Calculated properties

When CsAlSiO4 [C2] is calculated with PBEsol, the energy relative to the ordered Pna21 structure is 15.15 meV/atom.